Calculated properties

With r²SCAN, we obtain for Sb on Si's site next to Se on Si's site in diamond cubic Si (space group Fd-3m) (in its lowest form at each charge) a lowest principal value of the elastic dipole (positive if it expands the crystal) (charge 0) of 6.6 eV, a middle principal value of the elastic dipole (positive if it expands the crystal) (charge 0) of 6.6 eV and a highest principal value of the elastic dipole (positive if it expands the crystal) (charge 0) of 14.4 eV.
Calculations on the reaction O-SiH2(NEt2)* + OH → O-SiH(NEt2)(OH)* + H (ligand's substitution by a radical; following O-H* + SiH2(NEt2)2 → O-SiH2(NEt2)* + HNEt2; the grafted Si is bonded to one O of the surface) on hydroxylated (101) surface of α-cristobalite SiO2, 4.9 OH nm⁻², all single silanols (1.63 nm² surface cell) with rev-vdW-DF2//r²SCAN+rVV10 (remark: not checked against measurements; an electron probably moves on adsorption; the surface has already gained unpaired spins) yield an adsorption energy before reaction (negative if bound) of -2.26 eV.
With r²SCAN, we obtain for interstitial F paired with interstitial F (F_i–F_i) in wurtzite GaN (charge -2, Cs symmetry, local vibrational mode: the highest of 3 found about its light atoms, shared by the defect's F and F, in a phonon gap) a share of the mode's kinetic energy (on one of the defect's two F) of 0.32, a share of the mode's kinetic energy (on the other of the defect's two F) of 0.30, a share of the mode's kinetic energy (on a nearby N) of 0.11, a share of the mode's kinetic energy (on a Ga 1.91 Å from the defect's F) of 0.10 and an angle of the motion from the c axis (for one of the defect's two F) of 51 degrees.
Calculations on the reaction Mo(CH2CHCH2)Cp(CO)2* → Mo(cyclo[CCHCHCHCH])(CH2CHCH2)(CO)2* + H* on Mo(110) precovered with 4.6 NH per nm² (surface cell area 1.75 nm²) with harmonic transition-state theory on RPBE//rev-vdW-DF2 (remark: the barrier may be too high, as the path starts above the reactants' lowest state; may be too fast, as any rise to the separated fragments isn't counted) yield a log10 of the forward rate constant in s⁻¹ (200 °C) of -5.2, a log10 of the forward rate constant in s⁻¹ (300 °C) of -2.0, a log10 of the forward rate constant in s⁻¹ (400 °C) of 0.2 and a log10 of the reaction probability per collision from the gas (300 °C, if the layer doesn't block it) of -6.3.
Calculations on polar orthorhombic (Pca21) HfO2 with Ti on 12.5% of the cation sites ((111) film at -2% biaxial strain, one quasi-random Hf28Ti4O64 cell, uniform polarization reversal with oxygen crossing the cation planes, through Pbcm) with r²SCAN+rVV10 yield a mean travel of the anions relative to the cations of 0.650 Å and an effective charge of an anion over its travel of -2.03 e.
With RPBE//r²SCAN+rVV10, we obtain for the reaction H(g) → H(surface) on initially bare Si0.5Ge0.5(100), with buckled dimers (p(2×2)), after adsorbing 9.8 H per nm² (1.23 nm² cell) (remark: r2SCAN+rVV10 missed its lab check on metals; a rebuilt layer, which a real surface needn't reach; one random arrangement of the alloy) a mean reaction energy (from zero up to this coverage) of -2.66 eV.
With r²SCAN ΔSCF on r²SCAN+rVV10 geometries, we obtain for a C atom (in C8H24N4Ta; bonded to 3 H and N; one of 8 alike) of the adsorbed product of the step Ta(NMe2)5 → Ta(NMe2)4* + NMe2* on clean monoclinic HfO2(-111) surface (at a coverage of 0.76/nm²) (remark: its lab check passed, but had no case like this; the product may have lower forms) a core-level C 1s binding energy (from the vacuum level of the adsorbate-free surface, calibrated to one measured line) of 290.92 eV.
With r²SCAN, we obtain for an O atom (bonded to 2 In and 2 Zn; to 1 In and 3 Zn without the defect; 3.74 Å from the defect) at an O vacancy (charge +2; the missing O was bonded to 1 Ga and 3 Zn; nearest metals Zn at 2.3 Å, Zn at 2.4 Å, Zn at 2.6 Å, Ga at 3.0 Å and Zn at 3.4 Å) in amorphous In-Ga-Zn oxide (In:Ga:Zn = 2:1:3) (remark: not checked against measurements; a learned potential made the glass; without the cell's charged background, about 0.2 eV higher per unit of positive charge; with the core hole its sign may differ) an initial-state O 1s binding-energy shift (relative to its element's mean in the defect-free film) of -0.07 eV and an initial-state O 1s binding-energy shift (relative to the same atom without the defect) of 0.32 eV.
Calculations on a N-for-O substitution paired with a N-for-O substitution (N_O–N_O) in cubic Sc2O3 (space group Ia-3, No. 206) (q = +1, point group C2) with r²SCAN yield a bond length N-N (at the defect) of 1.369 Å and a net spin moment of 1 μB.
With harmonic transition-state theory on RPBE//rev-vdW-DF2, we obtain for Ni(CH2CHCH2)2* → Ni(CH2CHCH2)(CH2CHCH)* + H* on the Si-terminated NiSi2(111) surface with 5.2 CH3/nm² preadsorbed (surface cell area 1.15 nm²) (remark: may be too fast, as any rise to the separated fragments isn't counted) a log10 of the reaction probability per collision from the gas (300 °C, if the layer doesn't block it) of -22.9.
With binary-encounter-Bethe (BEB) theory on G0W0 levels//ωB97X-D3(BJ), we obtain for gaseous InMe2(NEtMe) (name: (ethylmethylamido)dimethylindium) (remark: not checked against measurements) an electron energy at the peak of the ionization cross section of 72 eV.
With r²SCAN-D4//ωB97X-D3(BJ), we obtain for the metathesis reaction GeCl(CH3)3 + Al(CH3)3 → Ge(CH3)4 + Al(CH3)2Cl in the gas phase (remark: not checked against measurements) an activation enthalpy at 298 K (from separated reactants, singlet path) of 55.4 kJ/mol.
Calculations on an ordered monolayer of the sulfonic acid C6H6O3S (R-SO3H → RSO3* + H*, R = phenyl, H* on a surface anion) on clean hexagonal La2O3(0001) slab (grafting density 4.99 molecules/nm², 2 per simulation cell) with optB88-vdW on rev-vdW-DF2 geometries (remark: this kind of calculation missed its lab check; such changes were mostly too negative; includes a rearrangement of the surface) yield a change in work function on coating (the step in the vacuum level, with no band bending) of -1.36 eV.
Calculations on BAs (space group F-43m) (in tension along [211], other stresses relaxed) with r²SCAN yield a transverse strain (perpendicular to the load and to [01-1], at 1% tensile strain) of -0.1 %, a transverse strain (perpendicular to the load and to [01-1], at 2.5% tensile strain) of -0.2 %, a transverse strain (perpendicular to the load and to [01-1], at 5% tensile strain) of -0.5 %, a transverse strain (perpendicular to the load and to [01-1], at 7.5% tensile strain) of -0.7 %, a transverse strain (perpendicular to the load and to [01-1], at 10% tensile strain) of -0.9 % and a transverse strain (perpendicular to the load and to [01-1], at 12.5% tensile strain) of -1.1 %.
Calculations on a potassium-for-zinc substitution in wurtzite ZnO (space group P6₃mc) (charge -1, no free-carrier scattering, 1e20 defects/cm³) with r²SCAN + T-matrix and Boltzmann transport (remark: this method missed its lab check on dopants that give free carriers; the defect's scattering is probably a little low) yield a mean phonon-defect scattering rate from the force-constant change alone (1.5 THz) of 24 ns⁻¹, a mean phonon-defect scattering rate from the force-constant change alone (2 THz) of 140 ns⁻¹, a mean phonon-defect scattering rate from the force-constant change alone (3 THz) of 57 ns⁻¹ and a mean phonon-defect scattering rate from the force-constant change alone (4 THz) of 49 ns⁻¹.
With PBEsol ΔSCF on r²SCAN+rVV10 geometries, we obtain for a surface Zr atom (bonded to 5 O, and to C of the adsorbate; 1.0 Å below the adsorbate-free surface's top heavy atom) beside reacted CF2 (split into CF (on O and Zr) and F (on Zr)) on clean monoclinic ZrO2(-111) surface (at a coverage of 0.75/nm²) (remark: its lab check passed, but had no case like this; other products may be lower; less sure for a transition metal in a compound) a core-level Zr 3d5/2 binding-energy shift (relative to the substrate's own line) of -0.08 eV.
With TASK, we obtain for O vacancy with added H near the amorphous HfO2/amorphous InGaZn4O7 interface (1.8 angstroms inside the HfO2 (amorphous) from interface 1) (remark: one site in one model; one charge is only metastable; the passivant doesn't stay bonded at the defect; the defect moves or rebonds away from this site; includes a wider rearrangement of the stack; the same calculation in HSE06 missed its lab check) a transition level above valence band of amorphous InGaZn4O7 (+3/+2) of 4.60 eV.
With r²SCAN+rVV10, we obtain for the reaction Se-Se + CH3OH → Se-OCH3 + H-Se of one molecule with one Se-Se bond in amorphous GeSe2 network (at one 2.35 Å bond picked as typical, with the attacked Se bonded to 1 Se and 1 Ge, and the leaving Se to 1 Se and 1 Ge at an angle of 97° to the bond, before the molecule comes) (remark: a learned potential made the glass) a Bader charge of the attacked Se of -0.24 e and a Bader charge of the leaving Se of -0.24 e.
Calculations on a Cu-for-Si substitution (Cu_Si) in RuSi (space group Pm-3m, No. 221) (chemical potentials bounded by the elemental phases or spontaneous vacancy formation, competing compounds not considered) with RPBE on r²SCAN geometries (remark: not checked against measurements; may not be converged with the cell's size) yield a solution energy (Ru-rich, Cu from bulk Cu) of 0.29 eV and a solution energy (Si-rich, Cu from bulk Cu) of 0.76 eV.
With rev-vdW-DF2, we obtain for the band of the bend of OH bonded to two Al (the 3rd highest in wavenumber of 3 such; 2 modes per cell) at the reacting site after the step Ru(dmbd)(CO)3 → Ru(dmbd)(CO)2* + CO (dmbd = 2,3-dimethylbutadiene) on hydroxyl-covered (0001) face of alpha-Al2O3 with 15.3 bridged OH groups/nm² (cell area 1.4 nm²) (remark: such values missed their lab check in r2SCAN+rVV10; the product may have lower forms; less sure, as it couples to atoms that were held) a harmonic wavenumber (intensity-weighted mean) of 759 cm-1.
Calculations on In diffusion along the coincident-site Cu(111)/TaN(0001) heterointerface (N-terminated, WC-type TaN) (surface cell ratio 4:3, misorientation 30°, ε1 = -0.6% and ε2 = -0.6% in TaN) with PBEsol (remark: the same calculation in r2SCAN missed its lab check; an idealized interface) yield a migration barrier of the pair of substitutional In and a vacancy on Cu sites (along [-101]) of 0.82 eV and a migration barrier of the pair of substitutional In and a vacancy on Cu sites (along [1-21]) of 0.82 eV.
With ωB97M-V//ωB97X-D3(BJ), we obtain for the gas-phase dissociative ionization e⁻ + Cu(nacnac)(N2) → Cu(nacnac)⁺ + N2 + 2 e⁻ (nacnac: N,N'-dimethyl-2,4-pentanediiminato) (remark: not checked against measurements) a thermochemical threshold energy at 0 K of 7.10 eV.
With PBEsol on rescaled r²SCAN geometries, we obtain for an unsupported nanowire of diameter 2.04 nm with its axis along [100], made of MoSi2 (space group I4/mmm, No. 139) (78 atoms/cell, cell formula Mo26Si52) (remark: this method missed its lab check on elements' work functions) a work function of 4.54 eV.
Calculations on an unsaturated bond on a Si atom bonded to three O atoms, close to the interface of SiO2 on Si(110) (4.3 Å into the amorphous SiO2 from interface 2, total charge 0, reaction: Si• + HF → Si-F + H) with LC-ωPBE (remark: one path at one site in one model; may include a change elsewhere in the stack; not checked against measurements) yield a reaction energy from separated reactants to separated products of -1.04 eV.